One N2 molecule in a-GeSe (most favorable site in one cell, center to nearest glass atom 2.22 Å before insertion, shortest contact after insertion 2.95 Å for N–Ge) was studied in rev-vdW-DF2 on r²SCAN+rVV10 geometries (remark: not checked against measurements; a learned potential made the glass; bonds of the glass change), where its solution energy (relative to the free gas, negative if bound) equals 0.55 eV.